| Compound | Symmetry | Theory | Wavenumber of the most intense infrared band [1/cm] | IR intensity of the most intense mode [km/mol] | Total infrared intensity [km/mol] | Maximum polar LO phonon wavenumber [1/cm] |
|---|---|---|---|---|---|---|
| Li₃SbS₃ | #33 | r²SCAN | 293 | 485 | 2978 | 446 |
| BiSb₃Te₆ | #8 | r²SCAN+rVV10 and r²SCAN | 60 | 1871 | 7815 | 168 |
| In(NO₃)₃ | #9 | r²SCAN | 1422 | 1245 | 7059 | 1550 |
| KLaSiS₄ | #4 | r²SCAN+rVV10 and r²SCAN | 564 | 509 | 2291 | 594 |
| LiSr₂CoN₂ (lithium strontium cobalt nitride) | #136 | r²SCAN and HSE06 | 653 | 1733 | 4042 | 715 |
| Ba₂Sc₂O₅ (barium scandium oxide) | #46 | r²SCAN | 328 | 1313 | 8503 | 734 |
| Na₄Zr₂Ge₃O₁₂ | #167 | r²SCAN | 729 | 4894 | 16808 | 950 |
| Ba₃NiTa₂O₉ (barium nickel tantalum oxide) | #164 | r²SCAN+U and HSE06 | 222 | 3653 | 16555 | 814 |
| PbSnTe₂ (lead tin telluride) | #160 | r²SCAN+rVV10 and r²SCAN | 91 | 738 | 1256 | 143 |
| K₆CuSi₂O₈ | #2 | r²SCAN and HSE06 | 902 | 1514 | 6545 | 993 |
| InAl₂P₃ (indium aluminum phosphide) | #9 | r²SCAN | 425 | 499 | 2856 | 478 |
| K₃La(AsO₄)₂ | #4 | r²SCAN | 798 | 1193 | 7057 | 892 |